{"compound": "CaNb2Ir2", "space_group": "I4/mmm", "method": "r2SCAN", "bulk modulus [GPa]": 157}
{"compound": "NiCoP4O12", "space_group": "C2/c", "method": "r2SCAN+U", "bulk modulus [GPa]": 72}
{"compound": "HgCdS2", "space_group": "P-4m2", "method": "r2SCAN+rVV10", "bulk modulus [GPa]": 62}
{"compound": "Hf3NbN", "space_group": "Pm-3m", "method": "r2SCAN", "bulk modulus [GPa]": 170}
{"compound": "Fr2PbI2Cl2", "space_group": "I4/mmm", "method": "r2SCAN+rVV10", "bulk modulus [GPa]": 17}
{"compound": "Pd9SnSb2", "space_group": "P4/mmm", "method": "r2SCAN", "bulk modulus [GPa]": 161}
{"compound": "Sc5Ti", "space_group": "Cmmm", "method": "r2SCAN", "bulk modulus [GPa]": 60}
{"compound": "C5H4MnN2O5", "space_group": "P2_1", "method": "r2SCAN+rVV10", "bulk modulus [GPa]": 27}
{"compound": "Ca2Pt2Au", "space_group": "Immm", "method": "r2SCAN", "bulk modulus [GPa]": 95}
{"compound": "La2Pt6Si", "space_group": "P-3m1", "method": "r2SCAN", "bulk modulus [GPa]": 158}
{"compound": "La5YAl6", "space_group": "Immm", "method": "r2SCAN", "bulk modulus [GPa]": 53}
{"compound": "La2Ir3CuAl4", "space_group": "P-4m2", "method": "r2SCAN", "bulk modulus [GPa]": 124}
{"compound": "beta-UO2(SO4)", "space_group": "P2_1/c", "method": "r2SCAN", "bulk modulus [GPa]": 27}
{"compound": "Rb2Ge2S5", "space_group": "C2/c", "method": "r2SCAN+rVV10", "bulk modulus [GPa]": 17}
{"compound": "Y3Co2Si4", "space_group": "C2/m", "method": "r2SCAN", "bulk modulus [GPa]": 107}
{"compound": "KPdF3", "space_group": "Pm-3m", "method": "r2SCAN", "bulk modulus [GPa]": 76}
{"compound": "pseudobrookite-type Ga2TiO5", "method": "r2SCAN", "bulk modulus [GPa]": 188}
{"compound": "CuScHfS4", "space_group": "Imma", "method": "r2SCAN", "bulk modulus [GPa]": 86}
{"compound": "Ti8FeAg3", "space_group": "P4/mmm", "method": "r2SCAN", "bulk modulus [GPa]": 129}
{"compound": "YGa2Ge", "space_group": "P4/mmm", "method": "r2SCAN", "bulk modulus [GPa]": 76}
{"compound": "La2NiBi4", "space_group": "P-4m2", "method": "r2SCAN+rVV10", "bulk modulus [GPa]": 63}
{"compound": "YNi5B2", "space_group": "Immm", "method": "r2SCAN", "bulk modulus [GPa]": 196}
{"compound": "SrPdIn2Sn", "space_group": "I4mm", "method": "r2SCAN", "bulk modulus [GPa]": 60}
{"compound": "CsGd2Ag3Te5", "space_group": "Cmcm", "method": "r2SCAN+rVV10", "bulk modulus [GPa]": 38}